Simulation summary

compound & symmetry & case & functional & longest distance from Ta to its first shell of neighbours [Å] & mean transverse strain [%] \\
\hline
ditantalum pentoxide & Cm & +1.5% [001] uniaxial strain & GGA-PBE & 2.293 & -0.346 \\